Relaxed structures from a DFT study of Si on As's site at the Ga core of the Frank partial of vacancy type in GaAs (F-43m)

They can include metastable forms and reference structures, such as a clean host or a free molecule. Learned potentials proposed many of the starting structures, and made any amorphous part.

The defect in the dipole's cell (As307Ga308Si, charge -1), relaxed in r2SCAN:
616
Lattice="21.3215 -21.2769 -1.8854 20.0624 21.2769 1.9412 0 0 16.0337" pbc="T T T"
As 23.97 -11.874 0.05
Ga 26.291 -11.041 0.03
As 26.296 -8.588 0.035
Ga 21.706 -7.746 0.05
Ga 28.54 -7.611 0.01
As 33.068 -7.454 0.028
Ga 7.865 -6.638 0.043
Ga 35.272 -6.263 0.05
As 21.716 -5.304 0.048
As 28.521 -5.206 0.025
Ga 24.021 -4.537 0.033
As 7.916 -4.168 0.032
Ga 30.562 -3.87 0.047
As 35.278 -3.737 0.047
Ga 10.28 -3.615 -0.032
Ga 3.352 -2.954 0.03
As 24.084 -2.103 0.037
Ga 29.528 -1.706 -0.013
Ga 26.344 -1.226 0.029
As 3.495 -0.469 0.042
As 37.706 -0.355 0.048
As 19.102 -18.343 0.091
Ga 21.489 -17.578 0.093
As 21.581 -15.116 0.072
Ga 23.939 -14.335 0.06
Ga 16.942 -14.1 0.077
As 17.001 -11.635 0.07
Ga 19.347 -10.944 0.064
Ga 12.429 -10.402 0.077
As 19.383 -8.496 0.061
As 12.447 -7.946 0.089
Ga 14.816 -7.388 0.058
As 14.851 -4.957 0.06
Ga 17.199 -4.327 0.063
Ga 37.635 -2.852 0.054
As 17.25 -1.908 0.089
Ga 19.57 -1.178 0.057
Ga 12.707 -0.595 0.094
Ga 14.961 2.114 0.215
As 12.604 1.737 0.869
Ga 9.474 7.57 1.785
As 7.36 6.183 1.937
As 14.095 7.653 1.922
As 9.533 10.028 1.873
As 16.308 11.025 1.949
Ga 11.685 11.335 1.91
Ga 27.461 -14.291 2.035
As 27.477 -11.792 2.041
Ga 29.689 -10.623 2.015
As 29.765 -8.162 2.031
Ga 25.156 -7.764 2.039
Ga 31.898 -6.787 2.041
As 25.154 -5.315 2.04
Ga 27.414 -4.387 2.027
As 31.896 -4.281 2.044
As 4.504 -3.832 2.032
Ga 6.894 -3.164 2.034
Ga 34.055 -2.942 2.048
As 27.728 -1.955 2.033
Ga 22.999 -1.253 2.045
As 7.172 -0.651 2.022
As 34.061 -0.311 2.04
Ga 4.812 0.319 2.021
Ga 31.863 0.984 2.027
As 22.989 1.178 2.043
Ga 25.297 1.95 2.029
As 4.968 2.82 2.01
As 32.15 3.471 2.021
Ga 7.376 3.608 2.017
Ga 34.533 4.029 2.023
As 25.299 4.36 2.023
As 18.54 4.522 2.043
Ga 27.643 4.926 2.021
Ga 20.827 5.305 2.026
As 34.648 6.517 2.013
As 27.722 7.361 2.006
As 20.845 7.745 1.993
Ga 30.1 7.864 2.008
Ga 23.16 8.481 1.996
Ga 16.339 8.582 1.962
As 30.123 10.322 1.999
As 23.187 10.925 1.982
Ga 25.526 11.607 1.989
Ga 18.612 11.867 1.963
As 25.562 14.055 1.978
As 18.636 14.323 1.954
Ga 20.976 15.106 1.966
As 21.044 17.566 1.958
As 22.677 -18.406 2.102
Ga 17.931 -17.49 2.094
As 25.118 -15.147 2.067
As 18.06 -15.011 2.08
Ga 20.421 -14.275 2.077
As 20.48 -11.812 2.067
As 13.546 -11.335 2.071
Ga 22.817 -11.04 2.056
Ga 15.899 -10.714 2.073
As 22.844 -8.585 2.052
As 15.925 -8.264 2.074
As 8.959 -7.565 2.055
Ga 18.273 -7.619 2.066
Ga 11.309 -6.962 2.064
As 18.3 -5.184 2.07
As 11.326 -4.478 2.069
Ga 20.617 -4.452 2.055
Ga 13.737 -4.113 2.066
As 20.689 -2.016 2.061
As 13.709 -1.718 2.075
Ga 16.088 -1.078 2.079
Ga 38.946 0.454 2.051
As 16.26 1.314 2.092
Ga 18.529 2.09 2.059
Ga 13.998 5.259 2.125
As 11.573 4.744 2.534
As 12.748 1.498 3.385
As 10.851 6.882 3.661
Ga 12.899 8.277 3.904
As 12.892 10.71 3.921
As 15.148 14.248 3.942
As 17.502 17.599 3.947
As 19.966 20.878 3.948
Ga 26.278 -11.039 4.044
As 26.286 -8.581 4.046
As 12.449 -7.935 4.045
Ga 28.518 -7.582 4.027
As 33.079 -7.475 4.042
As 28.505 -5.185 4.037
Ga 24.019 -4.546 4.048
Ga 30.558 -3.874 4.041
As 35.284 -3.739 4.049
Ga 3.352 -2.958 4.028
Ga 29.527 -1.703 4.018
Ga 26.364 -1.239 4.045
As 3.5 -0.474 4
Ga 1.16 0.398 3.996
As 30.529 0.493 4.039
Ga 35.353 0.511 4.036
As 26.394 1.145 4.045
Ga 21.866 2.016 4.048
Ga 15.046 2.109 4.028
As 8.555 2.613 4.045
As 35.612 3.045 4.032
Ga 3.747 3.653 3.996
As 28.732 4.114 4.044
As 21.914 4.453 4.037
Ga 31.119 4.475 4.038
Ga 24.221 5.191 4.042
Ga 17.435 5.345 4.045
As 31.207 6.935 4.017
Ga 33.571 7.481 4.02
As 24.271 7.623 4.001
As 17.44 7.779 3.986
Ga 26.61 8.276 3.989
Ga 19.735 8.589 3.998
As 26.641 10.711 3.987
As 19.747 11.037 3.975
Ga 29.015 11.251 4
Ga 15.131 11.77 3.951
Ga 22.074 11.798 3.983
As 22.119 14.256 3.973
Ga 24.472 14.971 3.983
Ga 17.465 15.13 3.956
Ga 19.869 18.4 3.957
As 19.103 -18.343 4.102
Ga 21.49 -17.581 4.106
As 21.579 -15.118 4.085
Ga 23.936 -14.339 4.074
Ga 16.94 -14.105 4.082
As 23.963 -11.876 4.063
As 17.001 -11.64 4.075
Ga 19.348 -10.947 4.072
Ga 12.436 -10.39 4.06
As 19.383 -8.498 4.069
Ga 21.708 -7.752 4.059
Ga 14.815 -7.368 4.084
Ga 7.858 -6.635 4.059
Ga 35.276 -6.267 4.057
As 21.715 -5.309 4.061
As 14.842 -4.931 4.093
Ga 17.195 -4.324 4.076
As 7.901 -4.161 4.063
Ga 37.637 -2.851 4.063
As 24.099 -2.112 4.052
As 17.247 -1.905 4.066
Ga 19.563 -1.17 4.056
Ga 12.71 -0.787 4.134
As 37.706 -0.354 4.053
Ga 8.248 0.112 4.148
As 19.564 1.263 4.091
As 15.173 4.503 4.087
Ga 10.27 -3.64 4.176
Ga 11.031 3.09 4.249
As 10.353 -1.221 4.816
Ga 28.607 1.822 4.802
Ga 9.561 7.326 5.786
As 9.601 9.873 5.831
As 7.35 6.144 5.901
As 13.995 7.523 5.939
Ga 11.689 11.307 5.925
Ga 27.495 -14.312 6.046
As 27.492 -11.808 6.034
Ga 29.719 -10.667 5.956
As 29.778 -8.191 6.003
Ga 31.896 -6.784 6.036
Ga 27.413 -4.378 6.044
As 31.896 -4.276 6.04
As 4.468 -3.848 6.042
As 27.746 -1.95 6.042
As 34.122 -0.341 6.049
Ga 4.665 0.339 6.03
Ga 31.923 0.863 6.043
Ga 25.221 1.909 6.041
As 4.951 2.821 5.999
As 32.148 3.408 6.031
Ga 7.377 3.599 6.017
Ga 34.519 4.019 6.035
As 25.339 4.34 6.028
Ga 27.668 5.058 6.026
Ga 20.81 5.294 6.041
As 34.646 6.509 6.026
As 27.708 7.457 6.013
As 20.857 7.737 5.998
Ga 30.104 7.883 6.015
Ga 16.251 8.514 5.981
Ga 23.169 8.482 6.004
As 30.131 10.337 6.007
As 23.188 10.924 5.99
As 16.282 10.979 5.962
Ga 25.532 11.587 5.997
Ga 18.591 11.844 5.975
As 25.561 14.041 5.99
As 18.626 14.308 5.964
Ga 20.968 15.097 5.972
As 21.041 17.56 5.962
As 22.689 -18.405 6.114
Ga 17.929 -17.489 6.102
As 25.136 -15.148 6.075
As 18.057 -15.009 6.09
Ga 20.417 -14.274 6.086
As 20.478 -11.811 6.077
As 13.536 -11.314 6.077
Ga 22.813 -11.038 6.067
Ga 15.897 -10.727 6.079
As 22.843 -8.582 6.065
As 15.926 -8.283 6.076
Ga 25.154 -7.759 6.051
As 8.973 -7.571 6.061
Ga 18.272 -7.624 6.075
Ga 11.359 -7.09 6.077
As 25.154 -5.311 6.055
As 18.296 -5.191 6.077
As 11.412 -4.662 6.083
Ga 20.612 -4.458 6.07
Ga 13.749 -4.01 6.101
Ga 6.836 -3.166 6.064
Ga 34.07 -2.957 6.053
As 20.66 -2.024 6.068
As 13.857 -1.566 6.142
Ga 22.975 -1.264 6.055
Ga 16.209 -1.035 6.089
As 6.923 -0.636 6.084
Ga 38.955 0.452 6.059
As 22.941 1.166 6.051
As 16.061 1.369 6.134
Ga 18.395 2.106 6.082
As 18.51 4.534 6.069
Ga 13.901 5.074 6.073
As 12.11 3.431 6.383
As 10.384 -1.185 7.342
Ga 28.607 1.822 7.276
As 10.706 6.861 7.844
Ga 12.832 8.199 7.937
As 12.875 10.661 7.937
Ga 26.291 -11.041 8.042
As 26.297 -8.588 8.045
Ga 28.54 -7.611 8.021
As 28.522 -5.206 8.034
As 7.916 -4.168 8.048
Ga 30.562 -3.869 8.037
Ga 10.28 -3.615 7.985
Ga 3.352 -2.954 8.047
Ga 26.342 -1.227 8.029
Ga 8.334 0.208 7.963
Ga 1.158 0.4 8.035
As 30.527 0.491 8.041
As 26.393 1.155 8.037
As 8.586 2.82 8.045
As 35.612 3.043 8.039
Ga 3.767 3.654 8.005
As 28.732 4.12 8.014
As 21.922 4.453 8.038
Ga 31.119 4.478 8.018
Ga 24.227 5.19 8.017
As 31.208 6.939 8.018
Ga 33.567 7.496 8.024
As 24.269 7.622 8.013
As 17.448 7.778 7.982
Ga 26.608 8.274 8.033
Ga 19.742 8.583 7.992
As 26.638 10.708 8.012
As 19.748 11.032 7.981
Ga 29.01 11.25 8.01
Ga 15.111 11.756 7.958
Ga 22.073 11.794 7.99
As 15.142 14.242 7.952
As 22.11 14.249 7.98
Ga 24.459 14.96 7.987
Ga 17.461 15.128 7.964
As 17.503 17.6 7.956
Ga 19.876 18.403 7.965
As 19.991 20.881 7.956
As 19.102 -18.342 8.108
Ga 21.489 -17.578 8.11
As 21.581 -15.116 8.089
Ga 23.939 -14.335 8.076
Ga 16.943 -14.099 8.094
As 23.97 -11.874 8.066
As 17.001 -11.634 8.087
Ga 19.348 -10.944 8.082
Ga 12.429 -10.4 8.094
As 19.383 -8.496 8.08
As 12.447 -7.945 8.106
Ga 21.706 -7.746 8.071
As 33.068 -7.454 8.052
Ga 14.817 -7.387 8.076
Ga 7.865 -6.638 8.06
Ga 35.272 -6.263 8.069
As 21.716 -5.304 8.074
As 14.851 -4.956 8.078
Ga 24.021 -4.537 8.064
Ga 17.199 -4.327 8.086
As 35.278 -3.737 8.068
Ga 37.635 -2.852 8.072
As 24.084 -2.103 8.056
As 17.25 -1.908 8.105
Ga 29.525 -1.706 8.104
Ga 19.57 -1.178 8.095
Ga 12.707 -0.595 8.112
As 3.495 -0.47 8.059
As 37.706 -0.355 8.066
Ga 35.352 0.51 8.062
As 19.573 1.256 8.053
Ga 21.872 2.017 8.061
As 15.114 4.519 8.117
Ga 17.392 5.346 8.08
Ga 14.961 2.114 8.234
Ga 10.734 4.354 8.161
As 12.604 1.737 8.888
Ga 9.474 7.569 9.803
As 14.095 7.652 9.941
As 9.533 10.028 9.893
Ga 11.685 11.335 9.93
Ga 29.686 -10.617 10.032
As 29.759 -8.155 10.049
Ga 25.158 -7.761 10.05
Ga 27.402 -4.382 10.031
As 4.504 -3.833 10.049
As 27.735 -1.948 10.015
As 7.172 -0.651 10.04
Ga 4.812 0.319 10.038
Ga 31.86 0.992 10.049
As 4.968 2.82 10.027
As 32.152 3.476 10.039
Ga 7.377 3.608 10.034
Ga 34.535 4.031 10.04
As 25.301 4.358 10.04
Ga 27.643 4.927 10.037
Ga 20.83 5.302 10.044
As 7.36 6.183 9.955
As 34.649 6.519 10.029
As 27.723 7.362 10.021
As 20.846 7.743 10.009
Ga 30.101 7.866 10.024
Ga 23.16 8.48 10.014
Ga 16.34 8.582 9.98
As 30.123 10.324 10.015
As 23.187 10.925 9.999
As 16.308 11.024 9.967
Ga 25.527 11.606 10.005
Ga 18.612 11.866 9.981
As 25.562 14.055 9.994
As 18.636 14.323 9.972
Ga 20.976 15.105 9.983
As 21.043 17.566 9.976
As 22.677 -18.406 10.119
Ga 17.932 -17.49 10.111
As 25.118 -15.146 10.083
As 18.06 -15.011 10.097
Ga 20.421 -14.275 10.094
Ga 27.46 -14.287 10.051
As 20.48 -11.813 10.084
As 27.475 -11.787 10.056
As 13.548 -11.332 10.088
Ga 22.816 -11.04 10.072
Ga 15.9 -10.712 10.091
As 22.845 -8.586 10.07
As 15.926 -8.262 10.091
As 8.959 -7.564 10.072
Ga 18.275 -7.617 10.085
Ga 11.31 -6.961 10.081
Ga 31.889 -6.775 10.058
As 25.149 -5.324 10.065
As 18.305 -5.182 10.089
As 11.326 -4.477 10.086
Ga 20.622 -4.443 10.089
As 31.879 -4.265 10.058
Ga 13.737 -4.113 10.084
Ga 6.894 -3.165 10.051
Ga 34.046 -2.938 10.065
As 20.714 -2.008 10.075
As 13.711 -1.718 10.092
Ga 23.052 -1.272 10.132
Ga 16.092 -1.078 10.1
As 34.058 -0.307 10.058
Ga 38.946 0.455 10.068
As 22.987 1.168 10.053
As 16.263 1.314 10.109
Ga 25.29 1.947 10.06
Ga 18.534 2.088 10.082
As 18.541 4.52 10.06
Ga 13.998 5.259 10.144
As 11.573 4.744 10.553
As 12.75 1.498 11.403
As 10.85 6.882 11.679
Ga 12.898 8.278 11.922
As 12.892 10.711 11.941
Ga 28.509 -7.569 12.044
Ga 3.352 -2.958 12.045
Ga 29.484 -1.687 12.036
As 3.5 -0.474 12.017
Ga 1.16 0.398 12.012
Ga 15.049 2.108 12.045
As 35.612 3.047 12.049
Ga 3.747 3.654 12.012
As 31.211 6.943 12.034
Ga 33.574 7.485 12.036
As 24.272 7.623 12.018
As 17.441 7.778 12.003
Ga 26.61 8.277 12.005
Ga 19.737 8.586 12.015
As 26.641 10.712 12.003
As 19.749 11.035 11.992
Ga 29.015 11.252 12.017
Ga 15.131 11.771 11.969
Ga 22.075 11.798 12
As 15.148 14.249 11.96
As 22.119 14.255 11.989
Ga 24.473 14.971 12
Ga 17.464 15.13 11.973
As 17.501 17.599 11.965
Ga 19.869 18.4 11.974
As 19.966 20.878 11.965
As 19.103 -18.343 12.119
Ga 21.49 -17.581 12.123
As 21.579 -15.118 12.102
Ga 23.936 -14.338 12.091
Ga 16.94 -14.106 12.099
As 23.962 -11.875 12.08
As 17 -11.642 12.092
Ga 26.277 -11.034 12.061
Ga 19.346 -10.949 12.089
Ga 12.436 -10.389 12.077
As 26.282 -8.578 12.063
As 19.382 -8.502 12.086
As 12.45 -7.934 12.062
Ga 21.704 -7.75 12.076
As 33.072 -7.465 12.058
Ga 14.816 -7.367 12.101
Ga 7.858 -6.634 12.076
Ga 35.272 -6.264 12.074
As 21.732 -5.317 12.078
As 28.489 -5.171 12.054
As 14.843 -4.931 12.11
Ga 24.022 -4.479 12.065
Ga 17.196 -4.323 12.093
As 7.901 -4.161 12.08
Ga 30.536 -3.856 12.057
As 35.278 -3.737 12.066
Ga 37.633 -2.851 12.079
Si 24.124 -2.128 12.069
As 17.257 -1.904 12.083
Ga 19.58 -1.179 12.073
Ga 26.316 -1.244 12.064
As 37.704 -0.354 12.07
As 30.521 0.498 12.056
Ga 35.351 0.513 12.053
As 26.416 1.145 12.061
As 19.573 1.258 12.108
Ga 21.879 2.01 12.066
As 8.555 2.613 12.062
As 28.738 4.131 12.062
As 21.916 4.449 12.054
As 15.174 4.502 12.104
Ga 31.123 4.485 12.055
Ga 24.222 5.191 12.06
Ga 17.437 5.343 12.062
Ga 10.27 -3.64 12.193
Ga 12.712 -0.788 12.151
Ga 8.248 0.112 12.165
Ga 11.031 3.09 12.267
As 10.354 -1.221 12.832
Ga 28.611 1.843 12.816
Ga 9.559 7.331 13.803
As 9.598 9.879 13.848
As 7.349 6.147 13.917
Ga 11.685 11.314 13.942
Ga 29.716 -10.66 13.973
As 29.771 -8.183 14.019
Ga 23.028 -1.284 14.002
Ga 4.665 0.34 14.047
Ga 25.218 1.904 14.044
As 4.951 2.822 14.016
As 32.148 3.412 14.046
Ga 7.376 3.601 14.034
As 25.341 4.338 14.045
Ga 27.667 5.064 14.044
As 34.646 6.51 14.043
As 13.996 7.522 13.955
As 27.709 7.462 14.03
As 20.858 7.735 14.015
Ga 30.105 7.886 14.032
Ga 16.252 8.514 13.997
Ga 23.17 8.482 14.02
As 30.132 10.339 14.024
As 23.188 10.924 14.007
As 16.283 10.978 13.978
Ga 25.532 11.587 14.014
Ga 18.591 11.844 13.992
As 25.562 14.041 14.007
As 18.626 14.307 13.98
Ga 20.968 15.097 13.989
As 21.042 17.56 13.979
As 22.689 -18.404 14.131
Ga 17.929 -17.49 14.119
As 25.136 -15.147 14.092
As 18.057 -15.01 14.107
Ga 20.417 -14.274 14.103
Ga 27.494 -14.309 14.064
As 20.477 -11.812 14.094
As 27.49 -11.804 14.053
As 13.536 -11.314 14.094
Ga 22.812 -11.037 14.084
Ga 15.897 -10.727 14.096
As 22.844 -8.583 14.08
As 15.927 -8.282 14.093
Ga 25.155 -7.757 14.074
As 8.973 -7.571 14.078
Ga 18.272 -7.623 14.09
Ga 11.359 -7.089 14.094
Ga 31.887 -6.773 14.052
As 25.148 -5.319 14.062
As 18.3 -5.189 14.093
As 11.412 -4.661 14.1
Ga 20.617 -4.45 14.07
Ga 27.4 -4.374 14.073
As 31.879 -4.26 14.06
Ga 13.749 -4.01 14.117
As 4.468 -3.848 14.058
Ga 6.836 -3.165 14.081
Ga 34.061 -2.954 14.069
As 20.686 -2.017 14.088
As 27.754 -1.944 14.093
Ga 16.213 -1.036 14.102
As 6.923 -0.636 14.1
As 34.119 -0.338 14.065
Ga 38.954 0.452 14.076
Ga 31.921 0.869 14.054
As 22.942 1.156 14.074
Ga 18.401 2.103 14.093
Ga 34.519 4.021 14.051
As 18.512 4.532 14.086
Ga 13.902 5.073 14.09
Ga 20.813 5.291 14.057
As 13.86 -1.566 14.158
As 16.064 1.368 14.15
As 12.11 3.43 14.401
Ga 28.61 1.828 15.29
As 10.384 -1.185 15.358
As 10.706 6.862 15.859
Ga 8.335 0.209 15.979
As 26.396 1.155 16.047
Ga 3.767 3.654 16.021
As 28.731 4.124 16.031
Ga 31.119 4.479 16.036
Ga 24.227 5.189 16.03
As 31.208 6.939 16.035
Ga 33.568 7.496 16.041
As 24.269 7.622 16.03
As 17.449 7.778 15.998
Ga 12.832 8.201 15.952
Ga 19.742 8.584 16.008
As 12.875 10.662 15.95
As 26.638 10.709 16.03
As 19.749 11.032 15.997
Ga 29.01 11.25 16.027
Ga 15.11 11.756 15.973
Ga 22.073 11.794 16.007
As 15.141 14.243 15.967
As 22.11 14.249 15.997
Ga 24.459 14.96 16.004
Ga 17.461 15.128 15.98
As 17.503 17.6 15.972
Ga 19.875 18.403 15.981
As 19.991 20.881 15.973
Ga 1.158 0.4 16.052
As 30.527 0.492 16.052
Ga 35.352 0.51 16.077
As 19.574 1.256 16.07
Ga 21.872 2.017 16.066
As 8.586 2.821 16.061
As 35.612 3.043 16.056
As 15.115 4.518 16.133
As 21.922 4.453 16.059
Ga 17.392 5.346 16.094
Ga 26.608 8.275 16.051
Ga 10.733 4.356 16.176
